Calculated properties

formula, space group, case, theory, remark, formation energy [eV]
ordered Mg₀.₅Cd₀.₂₅Zn₀.₂₅Se, "P3m1, No. 156", "neutral vacant cadmium site (Va_Cd), 32-atom supercell, referenced to the pure elements", r2SCAN+rVV10, -, 3.75
Sc₅NCl₈, "C2/m, No. 12", "neutral vacant scandium site (Va_Sc) (6-fold site), 28-atom supercell, referenced to the pure elements", LDA, doubtful: it includes the strain energy of another functional's geometry, 2.65
CrTi3C2N2, P4mm, "neutral Cr vacancy, 32-atom cell, from the pure elements", HSE06, doubtful: it includes the strain energy of another functional's geometry, 3.08
Mg₅MnS₆, "C2/m, No. 12", "neutral vacant magnesium site (Va_Mg) (site 2 of 3), 36-atom supercell, referenced to the pure elements", PBEsol, -, 3.15
ZrPd₅Ag₂, "I4/mmm, No. 139", "neutral antisite silver on the zirconium sublattice (Ag_Zr), 32-atom supercell, referenced to the pure elements", PBEsol, -, 3.24
half-Heusler HfRuSb, -, "neutral antisite hafnium on the antimony sublattice (Hf_Sb), 24-atom supercell, referenced to the pure elements", HSE06, doubtful: it includes the strain energy of another functional's geometry, 0.23
ScGaAl₄N₆, "P3m1, No. 156", "neutral vacant aluminum site (Va_Al) (site 3 of 4), 36-atom supercell, referenced to the pure elements", HSE06, -, 9.70
Heusler TiCu₂In, -, "neutral antisite titanium on the indium sublattice (Ti_In), 32-atom supercell, referenced to the pure elements", r²SCAN, -, 0.54
K₂ZnTe₂, "C2/c, No. 15", "neutral vacant zinc site (Va_Zn), 30-atom supercell, referenced to the pure elements", r²SCAN, -, 2.78
NbWMoCo₅, "Amm2, No. 38", "neutral antisite molybdenum on the tungsten sublattice (Mo_W), 32-atom supercell, referenced to the pure elements", HSE06, doubtful: it includes the strain energy of another functional's geometry, -0.06
Cr₃GaTiSe₈, "R3m, No. 160", "neutral antisite titanium on the chromium sublattice (Ti_Cr), 26-atom supercell, referenced to the pure elements", PBEsol, -, -1.79
CaZr₂Pd₉, "P4/mmm, No. 123", "neutral vacant palladium site (Va_Pd) (site 3 of 4), 24-atom supercell, referenced to the pure elements", PET-OMat-S (machine-learned potential), -, 2.05
Hf₂Ta₅MoC₆, "P1, No. 1", "neutral vacant tantalum site (Va_Ta) (site 4 of 5), 28-atom supercell, referenced to the pure elements", HSE06, doubtful: it includes the strain energy of another functional's geometry, 5.80
Th₃Pt₄, "R-3, No. 148", "neutral vacant platinum site (Va_Pt) (site 2 of 3), Th-rich environment, 28 atoms per supercell", MS-PBEl, doubtful: it includes the strain energy of another functional's geometry, -0.27
Nb2Cr3Co, R-3m, "neutral Co-on-Nb antisite, 24-atom cell, from the pure elements", HSE06, doubtful: it includes the strain energy of another functional's geometry, -3.46
Fe₂Ir₅Rh₅, "P-1, No. 2", "neutral antisite iridium on the rhodium sublattice (Ir_Rh) (next to 2 Fe, 8 Ir and 2 Rh), 36-atom supercell, referenced to the pure elements", PBEsol, not the ground state, 0.06
NaY₃SiS₇, "P6₃, No. 173", "neutral silicon self-interstitial (Siᵢ), 24-atom supercell, referenced to the pure elements", SCAN, doubtful: it includes the strain energy of another functional's geometry, 3.88
RbC, "Pnma, No. 62", "neutral helium at an interstitial site (Heᵢ), Rb-rich environment, 32 atoms per supercell", LDA, doubtful: it includes the strain energy of another functional's geometry, 0.12
YAgW2O8, C2/m, "neutral W vacancy (6-fold site), 24-atom cell, from the pure elements", optPBE-vdW, doubtful: it includes the strain energy of another functional's geometry, 11.87
HfRh₆Ga, "P4/mmm, No. 123", "neutral oxygen at an interstitial site (Oᵢ), 32-atom supercell, referenced to the pure elements", TM, doubtful: it includes the strain energy of another functional's geometry, -0.99
Hf₈C₂N₃, "C2/m, No. 12", "neutral vacant nitrogen site (Va_N) (site 1 of 2), 26-atom supercell, referenced to the pure elements", r²SCAN, doubtful, 3.53
Y₈PTe₄Se₃, "R-3m, No. 166", "neutral helium at an interstitial site (Heᵢ), 32-atom supercell, referenced to the pure elements", optPBE-vdW, doubtful: it includes the strain energy of another functional's geometry, 1.70
Na₂MnSiSe₄, "P-4, No. 81", "neutral vacant sodium site (Va_Na) (site 1 of 3), 32-atom supercell, referenced to the pure elements", SevenNet-0 (machine-learned potential), -, 1.67
Cs₄AsI, "R-3m, No. 166", "neutral vacant cesium site (Va_Cs) (next to 1 As), 24-atom supercell, referenced to the pure elements", LDA, doubtful: it includes the strain energy of another functional's geometry, 1.45